First-principles data

[HSE06 ΔSCF on r2SCAN+rVV10 geometries] bare zinc-blende ZnS(110), surface Zn atom (bonded to 3 S, and to O of the adsorbate; 2.0 Å below the adsorbate-free surface's top heavy atom) beside reacted O3 (split into 3 × O (on S and Zn)), coverage 0.82 per nm² (remark: its lab check passed, but had no case like this; its calibration, in a metal, may not carry over; other products may be lower): core-level Zn 2p3/2 binding energy (from the vacuum level of the adsorbate-free surface, calibrated to one measured line) = 1027.47 eV
[PBEsol ΔSCF on r2SCAN+rVV10 geometries] ZrO2(-111) (monoclinic, hydroxylated, 2.3 terminal OH + 2.3 bridging OH + 2.3 H2O per nm²), Zn atom (in C2H5Zn; bonded to C, and to 3 O of the surface) of the adsorbed product of the step O-H* + ZnEt2 → O-ZnEt* + C2H6, at a coverage of 0.75/nm² (remark: its lab check passed, but had no case like this; its calibration, in a metal, may not carry over; the product may have lower forms): core-level Zn 2p3/2 binding energy (from the vacuum level of the adsorbate-free surface, calibrated to one measured line) = 1026.07 eV